Simulation summary

Calculations on CuGaF5 (Immm, no. 71) with r2SCAN shifted to the HSE06 gap yield a long-wavelength index of refraction of 1.46, an optical dielectric constant of 2.12, a n at 589 nm of 1.47, a birefringence Δn at long wavelengths of 0.039, a refractive-index anisotropy at 589 nm of 0.042 and an Abbe no. of 73.

Calculations on Sr3AlN3 (P63/m, no. 176) with r2SCAN shifted to the HSE06 gap yield a long-wavelength index of refraction of 2.35, an optical dielectric constant of 5.51, a n at 589 nm of 2.64, a birefringence Δn at long wavelengths of 0.269, a refractive-index anisotropy at 589 nm of 0.424 and a threshold energy for direct absorption of 1 per micrometer of 1.77 eV.

Calculations on Rb2NpPu2S6 (C2/m, no. 12) with r2SCAN+rVV10 shifted to the HSE06 gap yield a long-wavelength index of refraction of 2.30, an optical dielectric constant of 5.29, a n at 589 nm of 2.93, a birefringence Δn at long wavelengths of 0.440, a refractive-index anisotropy at 589 nm of 1.205 and a threshold energy for direct absorption of 1 per micrometer of 1.96 eV.

With r2SCAN+rVV10 shifted to the HSE06 gap, we obtain for LiPb2Br4Cl (C2/m, no. 12) a long-wavelength index of refraction of 2.26, an optical dielectric constant of 5.12, a n at 589 nm of 2.37, a birefringence Δn at long wavelengths of 0.044, a refractive-index anisotropy at 589 nm of 0.050 and an Abbe no. of 17.

With r2SCAN shifted to the HSE06 gap, we obtain for NaLiTl2F8 (P2/m) a long-wavelength index of refraction of 1.62, an optical dielectric constant of 2.63, a n at 589 nm of 1.65, a birefringence Δn at long wavelengths of 0.024, a refractive-index anisotropy at 589 nm of 0.026 and an Abbe no. of 34.

Calculations on RbNbCl6 (C2/c, no. 15) with r2SCAN+rVV10 shifted to the HSE06 gap yield a long-wavelength index of refraction of 2.04, an optical dielectric constant of 4.15, a n at 589 nm of 2.16, a birefringence Δn at long wavelengths of 0.022, a refractive-index anisotropy at 589 nm of 0.038 and an Abbe no. of 9.6.

Calculations on K2RuF8 (C2/m, no. 12) with r2SCAN shifted to the HSE06 gap yield a long-wavelength index of refraction of 1.54, an optical dielectric constant of 2.37, a n at 589 nm of 1.57, a birefringence Δn at long wavelengths of 0.128, a refractive-index anisotropy at 589 nm of 0.154 and an Abbe no. of 22.

Calculations on Bi2CuScS5 (Cmc21) with r2SCAN shifted to the HSE06 gap yield a long-wavelength index of refraction of 2.98, an optical dielectric constant of 8.90, a n at 589 nm of 3.45, a birefringence Δn at long wavelengths of 0.120, a refractive-index anisotropy at 589 nm of 0.130 and a threshold energy for direct absorption of 1 per micrometer of 2.04 eV.

With r2SCAN shifted to the HSE06 gap, we obtain for monoclinic double perovskite Sr2LuTaO6 a long-wavelength index of refraction of 1.96, an optical dielectric constant of 3.85, a n at 589 nm of 2.00, a birefringence Δn at long wavelengths of 0.009, a refractive-index anisotropy at 589 nm of 0.009 and an Abbe no. of 40.

Calculations on Rb12O5F2 (C2/m) with r2SCAN+rVV10 shifted to the HSE06 gap yield a long-wavelength index of refraction of 1.73, an optical dielectric constant of 2.99, a n at 589 nm of 1.82, a birefringence Δn at long wavelengths of 0.039, a refractive-index anisotropy at 589 nm of 0.049 and a threshold energy for direct absorption of 1 per micrometer of 2.68 eV.

Calculations on Y2Zr2O5S2 (I4/mmm, no. 139) with r2SCAN shifted to the HSE06 gap yield a long-wavelength index of refraction of 2.19, an optical dielectric constant of 4.77, a n at 589 nm of 2.25, a birefringence Δn at long wavelengths of 0.005, a refractive-index anisotropy at 589 nm of 0.001 and an Abbe no. of 24.

With r2SCAN+U shifted to the HSE06 gap, we obtain for K4CoO4 (P42/nmc, no. 137) a long-wavelength index of refraction of 1.79, an optical dielectric constant of 3.20, a n at 589 nm of 1.87, a birefringence Δn at long wavelengths of 0.017, a refractive-index anisotropy at 589 nm of 0.021 and an Abbe no. of 11.

With r2SCAN+rVV10 shifted to the HSE06 gap, we obtain for KTl2PO4 (Pmn21, no. 31) a long-wavelength index of refraction of 1.98, an optical dielectric constant of 3.93, a n at 589 nm of 2.07, a birefringence Δn at long wavelengths of 0.073, a refractive-index anisotropy at 589 nm of 0.098 and a threshold energy for direct absorption of 1 per micrometer of 3.04 eV.

Calculations on TbYH2I4 (P-6m2, no. 187) with r2SCAN+rVV10 shifted to the HSE06 gap yield a long-wavelength index of refraction of 2.31, an optical dielectric constant of 5.32, a n at 589 nm of 2.41, a birefringence Δn at long wavelengths of 0.022, a refractive-index anisotropy at 589 nm of 0.036 and an Abbe no. of 17.

With r2SCAN+rVV10 shifted to the HSE06 gap, we obtain for RuSe2Br6 (C2/m, no. 12) a long-wavelength index of refraction of 2.47, an optical dielectric constant of 6.10, a n at 589 nm of 2.82, a birefringence Δn at long wavelengths of 0.444, a refractive-index anisotropy at 589 nm of 0.691 and a threshold energy for direct absorption of 1 per micrometer of 2.28 eV.

With r2SCAN shifted to the HSE06 gap, we obtain for SnSO4 (P21/c) a long-wavelength index of refraction of 1.80, an optical dielectric constant of 3.23, a n at 589 nm of 1.83, a birefringence Δn at long wavelengths of 0.050, a refractive-index anisotropy at 589 nm of 0.055 and an Abbe no. of 35.